Computed values

crystal	space group	system	method	remark	result	observed
hcp Ni	-	under uniaxial strain of -1.5% in the [0001] direction	r2SCAN-L	-	net magnetization 0.7 μB per atom	unstrained Ni (Fm-3m): saturation moment per atom = 0.606 μB (at absolute zero)
ordered Sn0.25Ge0.75Te	Pmmm	pressurized to 2 GPa	B3LYP	-	calculated band gap 0.6 eV	-
Mo4RhPt	F-43m	cell parameters taken from Cr4RhPt	LDA	-	calculated band gap 0.0 eV	-
ordered Sn0.75Ge0.25O2	Pmmm	(010) biaxial strain, ε∥ = +1%, ε⊥ = 0	HSE06@PBE	-	calculated smallest direct gap 2.366 eV	-
V8Ge	I4/mmm	cell parameters taken from Mn8Ge	BEEF-vdW	-	density of states N(E) averaged over approximately EF ± 0.2 eV 1.104 states/eV per atom	-
C17H22B10	P-1	at 0.5 GPa	rVV10	-	density 1.302 g/cm^3; average nearest-neighbor distance ⟨dNN⟩ 1.171 Å; d_min(B–first shell) 1.180 Å; maximum distance from B to its first-shell neighbors 1.190 Å	-
Y2TiLi6	P6/mmm	-	HSE06	-	net magnetization 0.2 μB per atom	-
MoCo5Pt6	Immm	at 2 GPa	PBEsol	-	unit-cell edge length a 3.755 Å; unit-cell parameter b 7.418 Å; length of lattice vector c 11.29 Å; density 16.48 g/cm^3; average nearest-neighbor distance ⟨dNN⟩ 2.621 Å; d_min(Mo–first shell) 2.625 Å	-
Pd5Au	P4/mmm	-	EAM (force field)	-	min. optical phonon freq. at Γ (imag. as negative) 56.22 cm^-1	-
Ti3GaN2	P6_3/mmc	pressurized to 2.5 GPa	MACE-MPA-0 (machine-learned potential)	-	average volume per atom 12 Å³/atom	-
CCl3F3Sn	C2/m	-	PET-MAD-S 1.6+D3(BJ) (machine-learned potential)	-	average volume per atom 23 Å³/atom	-
ordered Ta0.5Nb0.5C	P-3m1	pressurized to 16 GPa	r2SCAN	-	change in cell volume -5.443 %	-
AsS	Fm-3m	pressurized to 4.5 GPa	rev-vdW-DF2	-	density of states N(E) averaged over approximately EF ± 0.2 eV 0.599 states/eV per atom; mean magnitude of the group velocity on the Fermi surface 12.04 10⁵ m/s; enthalpy relative to the C2/c phase 170.0 meV/atom	-
ordered HfTaTe0.25Se0.75	I4mm	-	rVV10	-	density of states N(E) averaged over approximately EF ± 0.4 eV 0.622 states/eV per atom; GH 40.04 GPa; VRH Young's modulus 98.36 GPa; C11 222.0 GPa; C13 30.24 GPa; C33 49.68 GPa	-
ordered Hf0.2Zr0.8Zn	P4/mmm	under uniaxial strain of +1.6% in the [100] direction	r2SCAN	-	density of states N(E) averaged over approximately EF ± 0.2 eV 0.255 states/eV per atom; strain energy Es 0.943 meV/atom; uniaxial stress (+ tensile, − compressive) 1.079 GPa	-
C6H6In2F2O4	P-1	-	r2SCAN+D3(BJ)	-	unit-cell edge length a 5.216 Å; unit-cell parameter b 5.253 Å; length of lattice vector c 8.106 Å; density 3.187 g/cm^3; average nearest-neighbor distance ⟨dNN⟩ 1.228 Å; d_min(C–first shell) 1.084 Å	-
Au2HPSe4	P1	-	LC-ωPBE	-	calculated smallest direct gap 7.197 eV	-
Mo4Co2NiRu	Pmm2	-	PBEsol	without LO-TO splitting	ω_max(Γ) 260 cm^-1	-
Sb2Ga2Se3Te3	P2/m	-	rev-vdW-DF2	-	E_form -0.2 eV per atom	-
InB7P6As2	P3m1	-	HSE06	doubtful: it includes the strain energy of another functional's geometry	E_form -0.3 eV per atom	-
Mn3AgAl4	Pmmm	-	LDA	-	net magnetization 0.6 μB per atom	-
C4H10NO5Re	Pca21	at 2 GPa	r2SCAN+D3(BJ)	-	conduction-band effective mass 6.91 m_e	-
Co3Au3Sn2	Pm	under uniaxial strain of +1% in the [010] direction	r2SCAN	-	density of states N(E) averaged over approximately EF ± 0.4 eV 0.560 states/eV per atom; maximum local spin moment 1.704 μ_B	-
ZrSn2S6	P-3m1	-	LDA	-	conduction-band effective mass 0.63 m_e	-